Simulation summary

| Formula | Space group | Theory | Calculated k-mesh bandgap (can be wider than the actual bandgap, values under 0.1 eV given as 0) [eV] |
|---|---|---|---|
| NaTiMn₂F₁₀ | Fdd2 | PBE+U | 0.00 |